Simulation summary

Within SCAN, LaPt4Ag (F-43m) (remark: doubtful: it includes the strain energy of another functional's geometry) is found to have a formation energy of -0.85 eV/atom.
TiPt<sub>2</sub>Se<sub>4</sub>Te<sub>2</sub> (Cm) was studied in rev-vdW-DF2, where its formation energy equals -0.56 eV/atom.
Within r2SCAN, ordered Zn<sub>0.4</sub>Cd<sub>0.6</sub>S<sub>0.6</sub>Se<sub>0.4</sub> (Imm2) is found to have a formation energy of -0.82 eV/atom.
CaNi<sub>2</sub>Sb<sub>2</sub> (P4/nmm) was studied in HSE06 (remark: doubtful: it includes the strain energy of another functional's geometry), where its formation energy equals -0.58 eV/atom.
NbSn3Se8 (P-3m1) was studied in PET-OMat-S (machine-learned potential) (remark: doubtful: it includes the strain energy of another functional's geometry), where its formation energy equals -0.42 eV/atom.
Within PBEsol, TbCo4Au (F-43m) is found to have a formation energy of -0.15 eV/atom.
Within r2SCAN+rVV10, TaPtSi (Pnma) is found to have a formation energy of -0.76 eV/atom.
LiAu2Al (Fm-3m) was studied in r2SCAN, where its formation energy equals -0.57 eV/atom.
Within PET-OMat-S (machine-learned potential), La<sub>2</sub>ScAg (I4/mmm) is found to have a formation energy of -0.09 eV/atom.
Within rev-vdW-DF2, WSn<sub>4</sub>S<sub>8</sub>Se<sub>2</sub> (P3m1) is found to have a formation energy of -0.44 eV/atom.
YTaN2O (Pmc21) was studied in PBEsol, where its formation energy equals -2.07 eV/atom.
Within r2SCAN, AgAu2InBi2 (P-4m2) is found to have a formation energy of -0.03 eV/atom.
Within r2SCAN, ordered Sc<sub>0.75</sub>Al<sub>0.25</sub>N (P2/m) is found to have a formation energy of -1.93 eV/atom.
Within RPA@r2SCAN, ordered SnS<sub>0.5</sub>Te<sub>0.5</sub> (Amm2) is found to have a formation energy of -0.34 eV/atom.
Within r2SCAN, PuGa (I4/mmm) is found to have a formation energy of -0.56 eV/atom.
Within vdW-DF3-opt2, ordered Rb<sub>0.5</sub>K<sub>0.5</sub>GeH<sub>3</sub> (Pm) is found to have a formation energy of -0.18 eV/atom.